First-principles data

formula, functional, remark, result
Nb(100) (Im-3m)/CaO(100) (Fm-3m), r2SCAN+rVV10, this method failed a lab check: work of separation, work of separation 2.30 J/m2
Ba3V2O8(0001) (R-3m)/Ta2O5(100) (C2/c), r2SCAN+rVV10, -, work of separation 0.409 J/m2; minimum interfacial distance 2.96 angstrom; interface dipole potential step ΔV -0.193 eV
La(111) (Fm-3m)/Bi2Te2S(0001) (R-3m), r2SCAN+rVV10, this method failed a lab check: work of separation, work of separation 1.79 J/m2
Fm-3m Fe3Si(111) on Fm-3m BaF2(111), r2SCAN+rVV10, this method failed a lab check: work of separation, work of separation 0.665 J/m2
"RhF3(0001) (R-3c)/Al2O3(0001) (R-3c), fit 2", r2SCAN+rVV10, -, work of separation 3.48 J/m2; minimum interfacial distance 1.83 angstrom; interface dipole potential step ΔV 0.884 eV
Ba5Nb4O15(0001) (P-3m1)/TiS2(0001) (P-3m1), r2SCAN+rVV10, -, work of separation 0.387 J/m2; minimum interfacial distance 3.33 angstrom; interface dipole potential step ΔV -0.831 eV
"LaSe(100) (Fm-3m)/NbAs2(001) (C2/m), fit 2", r2SCAN+rVV10, -, work of separation 2.06 J/m2; minimum interfacial distance 2.88 angstrom; contact potential difference (CPD) -2.78 eV
"ScPtSb(100) (F-43m)/SrTiO3(100) (Pm-3m), fit 2", r2SCAN+rVV10, -, work of separation 1.18 J/m2; minimum interfacial distance 2.05 angstrom; interface dipole potential step ΔV 0.400 eV
PbTe(110) (Fm-3m)/ZnSe(110) (F-43m), r2SCAN+rVV10, -, work of separation 0.298 J/m2; minimum interfacial distance 2.71 angstrom; interface dipole potential step ΔV -0.475 eV
ZrSiO4(100) (I41/amd)/CdSe(110) (F-43m), r2SCAN+rVV10, -, work of separation 0.836 J/m2; minimum interfacial distance 2.24 angstrom; interface dipole potential step ΔV 0.0232 eV
BaNb7O9(001) (P4/mmm)/W(100) (Im-3m), r2SCAN+rVV10, -, work of separation 2.57 J/m2; minimum interfacial distance 2.11 angstrom; contact potential difference (CPD) -1.27 eV
SrTl(100) (Pm-3m)/Sc2Si2O7(110) (C2/m), r2SCAN+rVV10, this method failed a lab check: work of separation, work of separation 0.746 J/m2
"Na(100) (Im-3m)/ScPd3(100) (Pm-3m), fit 2", r2SCAN+rVV10, -, work of separation 1.57 J/m2; minimum interfacial distance 2.70 angstrom; contact potential difference (CPD) -2.10 eV
LaZn(110) (Pm-3m)/Ba2ZnBi2(011) (Ibam), r2SCAN+rVV10, this method failed a lab check: work of separation, work of separation 1.13 J/m2
BaF2(111) (Fm-3m)/RbPrSe2(0001) (R-3m), r2SCAN+rVV10, -, work of separation 0.269 J/m2; minimum interfacial distance 2.97 angstrom; interface dipole potential step ΔV 1.10 eV
"Mg(0001) (P63/mmc)/La(111) (Fm-3m), fit 3", r2SCAN+rVV10, -, work of separation 1.56 J/m2; minimum interfacial distance 3.32 angstrom; contact potential difference (CPD) 0.488 eV